Simulation summary

rev-vdW-DF2 gives H2* dissociation to 2 H* on (CH3)3CN/Mo(110) at a coverage of 2.9 (CH3)3CN/nm² (periodic surface cell of 1.75 square nanometres) (remark: this method missed its lab check on clean surfaces' barriers; an adsorbed state may be short-lived; it may split as it lands) an Ea from the adsorbed reactant of 0.06 eV.
r²SCAN-D4/SMD//B3LYP-D4 with no outer waters predicts that the aqueous conversion of [Ti(OH)4(H2O)2] (distorted octahedral, singlet) to [Ti(OH)4] (tetrahedral, singlet) (balancing H2O in the liquid state) (remark: not checked against measurements) has a change in standard Gibbs free energy at 25 °C of -17.3 kJ/mol.
GGA-PBEsol gives perovskite-phase SrTiO3 with Hf occupying 6 of the Ti sites in 8 formula units (space group P21, single quasi-random configuration, relaxed stress-free cell, referred to pseudocubic axes a ≤ b ≤ c) (remark: the same calculation in r2SCAN+rVV10 missed its lab check; the cell is polar, so this may be a frozen ferroelectric's response; omits the quantum motion that keeps real SrTiO3 non-polar) a soft-mode frequency (E ∥ a) of 100 cm^-1, a b-axis soft-mode frequency of 182 cm^-1, a soft-mode frequency along the c axis of 126 cm^-1, a soft-mode fraction of the ionic dielectric constant along a of 0.13, a b-axis soft-mode contribution normalized to the b-axis ionic dielectric constant of 0.31 and a ratio of the soft-mode dielectric strength to the ionic permittivity along c of 0.17.
GGA-PBEsol predicts that the band of the antisymmetric N-H stretch of NH2 bonded to Si (one mode per cell) at the reacting site after the step N-H* + MoF6 → N-MoF5* + HF on β-Si3N4(0001) (NH2: 6.0 nm⁻², NH: 6.0 nm⁻²) (slab model with a cell area of 1.5 nm²) (remark: not checked against measurements; the product may have lower forms) has a surface-normal component of the infrared intensity per cell of 3.4 km/mol.
optB88-vdW on rev-vdW-DF2 geometries gives an ordered monolayer of the phosphonic acid C18H39O3P (R-PO(OH)2 → RPO3H* + ½ H2, R = octadecyl) on bare Ag(111) substrate (areal density 3.47 nm⁻², 1-molecule supercell) (remark: this kind of calculation missed its lab check; such changes were mostly too negative; noisy by about 0.05 eV) a work function change upon coating of -0.56 eV.
PBE0-D3(BJ) on r²SCAN+rVV10 geometries predicts that the reaction Zr-O + NH3 → Zr-NH2 + H-O of one molecule with one Zr-O bond in amorphous ZrO2 network (for one 2.03 Å Zr–O bond chosen for its low-energy transition state, attacked Zr coordinated by 7 O, leaving O by 3 Zr, Zr–O–Zr angles 106° and 110° to that bond) (remark: a learned potential made the glass) has a calculated zone-centre energy gap of the cell prior to the molecule's arrival of 5.81 eV and a calculated cell bandgap at the Γ point with the molecule adjacent, prior to reaction of 5.81 eV.
DD-r²SCAN gives Ta on Hf's site in monoclinic HfO2 [P21/c] (in its lowest form at each charge) (remark: the supercell may bias an open shell's anisotropy; not checked against measurements) a biaxial strain coefficient of the formation energy ((001) plane, tensile strain positive) in charge state -1, Fermi energy at the valence-band maximum of -42 meV/% and a dE^f/dε under [100] uniaxial tension, charge state -1, EF = EV of -65 meV/%.
PBE0-D3(BJ)//ωB97X-D3(BJ) predicts that the gas-phase ion-pair formation e⁻ + BMe(NH2) → B(NH2)⁺ + CH3⁻ + e⁻ (remark: not checked against measurements) has a thermochemical threshold Eth(0 K) of 12.05 eV.
PBEsol at r²SCAN's lattice gives a substitutional B impurity paired with interstitial H in diamond cubic Si [#227] (charge state 0, C_3v symmetry) a d(H–B) at the defect (64-atom host supercell, 1 k-point) of 1.323 Å.
DD-r²SCAN predicts that interstitial H in sinoite (Si2N2O) (lowest-energy configuration for each charge state) (remark: not checked against measurements) has a relaxation volume ΔV_rel of the +1 charge state, Fermi energy at the valence band edge of -3.6 Å3, an Ω_rel for q = +1 with EF at the conduction-band minimum of 6.5 Å3, a biaxial strain coefficient of the formation energy ((001) plane, tensile strain positive) in charge state +1, Fermi energy at the valence-band maximum of 67 meV/% and a dE^f/dε under [100] uniaxial tension, charge state +1, EF = EV of 34 meV/%.
ωB97M-V//r²SCAN+rVV10 predicts that tricarbonyl(trimethylenemethane)ruthenium adsorbed on α-cristobalite SiO2(101) with 4.9 Si-H per nm² (1.63 nm² cell) (remark: not checked against measurements) has a molecular adsorption energy, E(surface + molecule) − E(surface) − E(molecule) of -0.47 eV.
r²SCAN gives an O atom (bonded to 1 In and 3 Zn; 3.76 Å from the defect) at interstitial H (charge -1; as a hydroxyl; nearest metals Ga at 2.4 Å, In at 2.5 Å, Zn at 2.6 Å, In at 2.6 Å and Ga at 3.5 Å) in InGaZnO4 quenched into the amorphous state at 3 K ps⁻¹ (remark: not checked against measurements; a learned potential made the glass; metals trap two of the electrons, and in HSE06 such forms are almost never as stable as charge +1; includes a lasting rearrangement of the glass; without the cell's charged background, about 0.2 eV higher per unit of positive charge; with the core hole its sign may differ) an initial-state contribution to the O 1s binding energy shift from the average over O atoms in the defect-free film of -0.08 eV and an initial-state O 1s core-level shift (CLS) from the same atom's binding energy in the pristine structure of 0.22 eV.
ωB97M-V/SMD//B3LYP-D4 predicts that the intermediate in the aqueous oxidation of the Si-Ge bond of Si(GeH3)(OH)2-GeH3 (a cluster model of SiGe) by ClO⁻ (3 further explicit waters, etchant at 1 mol/L, multistep oxidation; at this point: adduct) has a Wiberg bond index of the Si–Ge bond to the leaving group of 0.83, a charge of the central Si in Knizia's intrinsic atomic orbital scheme of 1.19 e and an IAO atomic charge on the departing Ge atom of 0.12 e.
rev-vdW-DF2 predicts that the reaction CH3O* → CH3* + O* on Si-terminated IrSi(011) (axes b < a < c) (remark: not checked against measurements) has a reaction energy at infinite separation of the adsorbed species of 0.14 eV.
GGA-PBEsol predicts that antipolar o-HfO2 (Pbca) with 12.5% of cation sites occupied by Al and 12.5% by Nb (zero pressure, one Hf24Al4Nb4O64 SQS) (remark: not checked against measurements) has a short lattice constant of the pseudocubic cell of 4.928 Å, an intermediate edge length of the pseudocubic cell of 5.002 Å and a longest pseudocubic lattice parameter of 5.160 Å.
r²SCAN+rVV10 predicts that a free-standing (001) film of 10 cation layers cut from rutile (P42/mnm) TiO2 (2×2 cell, with 2 NH3 taken up on each face per 84 Å² cell) (remark: not checked against measurements) has a vertical distance from cation layer 1 to cation layer 2, counted from the surface and averaged over the upper and lower faces of 1.003 Å, a vertical distance from cation layer 2 to cation layer 3, counted from the surface and averaged over the upper and lower faces of 1.877 Å, a vertical distance from cation layer 3 to cation layer 4, counted from the surface and averaged over the upper and lower faces of 1.192 Å, a vertical distance from cation layer 4 to cation layer 5, counted from the surface and averaged over the upper and lower faces of 1.747 Å and a vertical distance from cation layer 5 to cation layer 6, counted from the surface and averaged over the upper and lower faces of 1.237 Å.